Computed values

[WC] PdNiGeSi, (010) film, about 12 Å thick (on the ordered crystal's own axes): work function φ = 4.8 eV
[DFT-LDA] Fe₂CoNi (010) (Cm, #8), 7.5 Å thick film: work function φ = 4.2 eV
[r2SCAN meta-GGA] Cr₂SbBr₂I (Pmm2, #25), sheet, 2-layer-thick film (remark: doubtful): work function φ = 5.6 eV
[PBE+D3(BJ)] MoReS4 (Cm), sheet, 1 layer: work function φ = 4.5 eV
[DFT-LDA] ZrTe₂ (P3̄m1, #164), sheet, 5-layer-thick film: work function φ = 5.1 eV
[DFT (PBEsol)] RuCoSi₂ (001) (P2₁, #4), 4.6 Å thick film: work function φ = 4.7 eV
[SCAN] RuAl₂ (110) (I4/mmm, #139), 13.3 Å thick film: work function φ = 4.5 eV
[DFT (PBEsol)] TiNbCu4 (Amm2), (110) surface, 3.8 Å film: work function φ = 3.9 eV
[r2SCAN+rVV10+SOC] B₂CTe (R3m, #160), sheet, 3-layer-thick film (remark: doubtful): work function φ = 4.2 eV
[WC] Cu₂MnSn (001) (Cmcm, #63), 4.3 Å thick film: work function φ = 4.3 eV
[DFT (PBE)] ZrNi, (001) film, t ≈ 8 Å, outermost Ni atoms replaced with Al: work function φ = 4.2 eV
[optB88-vdW] Co₄Pt₂Ni (100) (C2/m, #12), 4.2 Å thick film: work function φ = 4.9 eV
[DFT (PBEsol)] Fe₄Co (001) (I4/mmm, #139), 14.1 Å thick film: work function φ = 4.1 eV
[HSE06 hybrid DFT] clinocervantite (SbO₂), (100)-oriented surface, 8.7 Å thick film: work function φ = 5.6 eV
[DFT (PBE)] TaSe₂, neutral tantalum vacancy defect in a sheet, simulation box of 36 atoms: work function φ = 4.9 eV
[AM05] SiC (Ama2), (100) surface, 5.7 Å film: work function φ = 4.5 eV [experiment: SiC (phase not stated): work function 3.5 eV (thermionic emission)]